Computed values

According to PBEsol on r²SCAN geometries, titanium in place of an tantalum atom in amorphous Ta$_{40}$W$_{35}$Si$_{25}$ (arithmetic mean over sites) (remark: not checked against measurements; a learned potential made the glass; only 2 sites gave a value; sites were chosen for an easy hop of the host's atom) has a binding energy to a neighboring Ta vacancy (positive = attractive) of 0.03 eV, a ΔE‡ for the hop into a neighboring Ta vacancy of 0.65 eV and a relative activation energy for vacancy hopping vs Ta (barrier difference less binding) of -0.25 eV.
At the r²SCAN level, potassium in place of an tantalum atom in amorphous Ta$_{40}$W$_{35}$Si$_{25}$ (arithmetic mean over sites) (remark: not checked against measurements; a learned potential made the glass; only 1 site gave a value; sites were chosen for an easy hop of the host's atom) shows a binding energy to a neighboring Ta vacancy (positive = attractive) of 1.71 eV.
According to PBEsol on r²SCAN geometries, silver in place of an tantalum atom in amorphous TaB$_{2}$ (arithmetic mean over sites) (remark: not checked against measurements; a learned potential made the glass; only 2 sites gave a value; sites were chosen for an easy hop of the host's atom) has a binding energy to a neighboring Ta vacancy (positive = attractive) of 0.24 eV.
At the r²SCAN level, gold in place of an tantalum atom in amorphous Ta$_{50}$N$_{32}$O$_{18}$ (arithmetic mean over sites) (remark: not checked against measurements; a learned potential made the glass; only 1 site gave a value; sites were chosen for an easy hop of the host's atom) shows a binding energy to a neighboring Ta vacancy (positive = attractive) of -0.63 eV.
At the PBEsol on r²SCAN geometries level, bismuth in place of an tantalum atom in amorphous Ni$_{50}$Ta$_{50}$ (arithmetic mean over sites) (remark: not checked against measurements; a learned potential made the glass; only 2 sites gave a value; sites were chosen for an easy hop of the host's atom) shows a binding energy to a neighboring Ta vacancy (positive = attractive) of 1.01 eV.
According to r²SCAN, aluminum in place of an tantalum atom in amorphous Ta$_{4}$N (arithmetic mean over sites) (remark: not checked against measurements; a learned potential made the glass; sites were chosen for an easy hop of the host's atom) has a binding energy to a neighboring Ta vacancy (positive = attractive) of 0.05 eV.
According to PBEsol on r²SCAN geometries, germanium in place of an tantalum atom in amorphous Ta$_{50}$N$_{32}$O$_{18}$ (arithmetic mean over sites) (remark: not checked against measurements; a learned potential made the glass; some hops differ from the host atom's; only 2 sites gave a value; sites were chosen for an easy hop of the host's atom) has a binding energy to a neighboring Ta vacancy (positive = attractive) of -0.24 eV and a relative activation energy for vacancy hopping vs Ta (barrier difference less binding) of -0.22 eV.
At the PBEsol on r²SCAN geometries level, lithium in place of an tantalum atom in amorphous Ta$_{50}$N$_{32}$O$_{18}$ (arithmetic mean over sites) (remark: not checked against measurements; a learned potential made the glass; sites were chosen for an easy hop of the host's atom) shows a binding energy to a neighboring Ta vacancy (positive = attractive) of -0.32 eV and a relative activation energy for vacancy hopping vs Ta (barrier difference less binding) of -0.87 eV.
According to PBEsol on r²SCAN geometries, V on Ta's site in amorphous Ir45Ta55 (mean over sites) (remark: not checked against measurements; a learned potential made the glass; only 2 sites gave a value; sites were chosen for an easy hop of the host's atom) has a binding energy to a neighboring Ta vacancy (positive = attractive) of -0.65 eV and a ΔE‡ for the hop into a neighboring Ta vacancy of 0.73 eV.
At the RPBE on r²SCAN geometries level, boron in place of an tantalum atom in amorphous Cu$_{50}$Ta$_{50}$ (arithmetic mean over sites) (remark: not checked against measurements; a learned potential made the glass; some hops don't start from their lowest state; some hops differ from the host atom's; only 1 site gave a value; sites were chosen for an easy hop of the host's atom) shows a binding energy to a neighboring Ta vacancy (positive = attractive) of -0.55 eV.
According to RPBE on r²SCAN geometries, yttrium in place of an tantalum atom in amorphous Ta$_{50}$N$_{32}$O$_{18}$ (arithmetic mean over sites) (remark: not checked against measurements; a learned potential made the glass; only 2 sites gave a value; sites were chosen for an easy hop of the host's atom) has a binding energy to a neighboring Ta vacancy (positive = attractive) of 0.43 eV and a relative activation energy for vacancy hopping vs Ta (barrier difference less binding) of -1.86 eV.